Simulation summary

With PBEsol, we obtain for CuNi₂Sn (I4/mmm, No. 139) (+1% (001) biaxial strain) a density of electronic states g(E) within roughly 0.2 eV on either side of the Fermi level of 0.581 states/eV per atom, an average Fermi velocity of 5.118 10⁵ m/s, a strain-induced change in total energy of 0.657 meV per atom and an average in-plane stress (tensile positive) of 0.593 GPa.